DFT results

compound	symmetry	system	theory	result
ordered Ge0.9Sn0.1	R3m, no. 160	v_Ge^{×} (site 5 of 9), periodic cell with 30 atoms	GFN1-xTB (tight binding)	N(E) within ~0.4 eV of EF 0.301 states/eV per atom
S8TaW3	Pmm2, no. 25	In_W (site 3 of 3), 1/6 substitution	rev-vdW-DF2	N(E) within ~0.4 eV of EF 0.495 states/eV per atom
Li2BrCl	P4/mmm	-	PET-MAD-S 1.6 (machine-learned potential)	V/N 19 Å³/atom
ferroelectric LiTaO3	R3c	Zn substituting for Li, 1 in 8	PBE	lattice parameter along the a axis 5.214 Å; unit-cell edge length c 13.96 Å; mean dopant–neighbour distance over the 6 closest atoms 2.206 Å; relative change in volume per atom 1.039 %
tetragonal LaOCl	P4/nmm	N substituting for O, 1 in 8	PBE	net spin magnetization integrated over the cell 0.998 μB; maximum atom-resolved spin moment 0.501 μB
ordered CaHf0.25Zr0.75S3	Pm, no. 6	-	PBEsol	crystallographic density Dx 3.963 g/cc; nearest-neighbor distance averaged over all atoms 2.567 Å; lattice parameter along the a axis 8.178 Å; b 3.691 Å; unit-cell edge length c 13.84 Å; β (conventional cell) 90.09 degrees
ordered Sn0.25Ge0.25Si0.5O2	P1, no. 1	-	PBEsol+D3	ΔE_mix vs. C2 GeSiO4 and C2 SnSiO4 -1.896 meV/atom
MoVS2Se2	P-6m2	Cl substituting for S, 1 in 8	PBE+D3(BJ)	substitutional energy -0.5 eV